DFT results

crystal & case & method & remark & Gibbs energy barrier at 25 °C (largest rise from the reactants or any minimum reached first) [kJ/mol] \\
\hline
Si-C bond oxidation of Si(OH)F$_2$-CH$_2$SiH$_3$ (cluster model for SiC or SiCO) by aqueous H$_2$SO$_5$ & 3 further explicit waters, etchant at 1 mol/L, its parts already together, an alternative to the lowest path found, multistep oxidation & ωB97M-V/SMD//B3LYP-D4 & this method missed its lab check; probably too high, as this functional overestimates saddles with a long O-O bond & 153.8 \\